Computed values

* W4N3 [I4/mmm, no. 139], at 8 GPa: DFT (r2SCAN) lattice parameter along the a axis 4.221 Å, lattice parameter c 8.580 Å, crystallographic density D_x 16.89 g cm⁻³, average nearest-neighbor distance ⟨d_NN⟩ 2.119 Å, minimum distance from N to its nearest neighbors 2.110 Å, distance from nitrogen to the furthest atom in its first coordination sphere 2.145 Å
* ordered Hf0.5Ti0.5S2, nanosheet: DFT-PBE lattice parameter along the a axis 3.544 Å, length of lattice vector b 6.132 Å, average nearest-neighbor distance ⟨d_NN⟩ 2.470 Å, geometric thickness (center to center of the outermost atoms) 2.906 Å, minimum distance from Hf to its nearest neighbors 2.537 Å, distance from hafnium to the furthest atom in its first coordination sphere 2.539 Å
* AsF5 [I4/m], +0.5% biaxial strain in the (001) plane: rev-vdW-DF2 (remark: doubtful) lattice parameter along the a axis 6.476 Å, average nearest-neighbor distance ⟨d_NN⟩ 1.775 Å, minimum distance from F to its nearest neighbors 1.743 Å
* GeBi2Sb2I2 [R-3m], -2.4% biaxial strain in the (0001) plane: rev-vdW-DF2 lattice parameter along the a axis 4.269 Å, lattice parameter c 43.36 Å, crystallographic density D_x 7.191 g cm⁻³, average nearest-neighbor distance ⟨d_NN⟩ 3.078 Å, minimum distance from Ge to its nearest neighbors 2.956 Å, distance from germanium to the furthest atom in its first coordination sphere 2.956 Å
* CoMnK2F6 [P4/mmm, no. 123]: DFT-PBEsol (remark: not the ground state) lattice parameter along the a axis 4.074 Å, lattice parameter c 8.280 Å, crystallographic density D_x 3.699 g cm⁻³, average nearest-neighbor distance ⟨d_NN⟩ 2.195 Å, minimum distance from Co to its nearest neighbors 2.037 Å, distance from cobalt to the furthest atom in its first coordination sphere 2.050 Å
* PbCsClBr2 [P4/mmm, no. 123], at 2 GPa: DFT-PBE lattice parameter along the a axis 5.851 Å, lattice parameter c 5.552 Å, crystallographic density D_x 4.677 g cm⁻³, average nearest-neighbor distance ⟨d_NN⟩ 3.087 Å, minimum distance from Pb to its nearest neighbors 2.776 Å, distance from lead to the furthest atom in its first coordination sphere 2.926 Å
* MoWNb2S8 [P-6m2, no. 187], +1% uniaxial strain along [11-20]: rev-vdW-DF2 lattice parameter along the a axis 3.245 Å, lattice parameter c 24.40 Å, crystallographic density D_x 5.354 g cm⁻³, average nearest-neighbor distance ⟨d_NN⟩ 2.441 Å, minimum distance from Mo to its nearest neighbors 2.422 Å, distance from molybdenum to the furthest atom in its first coordination sphere 2.432 Å
* Cs2SiF6 [Fm-3m, no. 225]: DFT-PBEsol lattice parameter along the a axis 8.835 Å, crystallographic density D_x 3.929 g cm⁻³, average nearest-neighbor distance ⟨d_NN⟩ 2.040 Å, minimum distance from Cs to its nearest neighbors 3.162 Å, distance from cesium to the furthest atom in its first coordination sphere 3.162 Å; vs expt.: a = 8.88 Å (K2PtCl6 type)